First-principles data

## C₁₀H₁₄O₄Pt (space group P1̄), under biaxial strain of +1% in the (001) plane
HSE06 results
calculated band gap: 3.5 eV

## TaAg₃Al₂ (space group P6₃/mmc)
r²SCAN+rVV10+SOC results
calculated band gap: 0.0 eV

## Sr₂Au₃AlGe₄ (space group P4̄m2), uniaxial strain ε = +0.8% along [001]
PBEsol results
calculated band gap: 0.0 eV

## Co3Ni (space group P63/mmc), at 8 GPa
PBEsol+DMFT results
calculated band gap: 0.0 eV

## C₇H₄I₂O (space group P2₁)
r²SCAN+D3(BJ) results
calculated band gap: 2.1 eV

## Hf₂Co₃NiSi₄ (space group C222)
PBEsol+SOC results
calculated band gap: 0.0 eV

## Sn₇C (space group Pmm2)
MS2 results
calculated band gap: 0.0 eV

## Mn₃Pb (space group P6₃/mmc), P = 2 GPa
EV93 results
calculated band gap: 0.0 eV

## VSi₂ (vanadium disilicide) (space group I4/mmm), at the lattice parameters of VGe₂
HSE06 results
calculated band gap: 0.0 eV
experiment: unstrained VSi2 (P6222): band gap = 0 eV (a metal, no gap)

## Zr₃TiC₂In₂ (space group P3m1)
HISS+SOC results
calculated band gap: 0.0 eV

## Pt₂CuAl (space group Cmmm)
TM results
calculated band gap: 0.0 eV

## Ru₂NiSnSi₂ (space group P4/mmm)
r2SCAN results
calculated band gap: 0.0 eV